Calculated properties

r²SCAN run on an extra Ta atom in amorphous Ti37Al27C36, relaxed from the largest voids, mean over sites (remark: a learned potential made the glass) finished: atomic magnetic moment of Ta at a local energy minimum = 0.0 μB, nearest-neighbour distance from Ta at its equilibrium position = 2.13 Å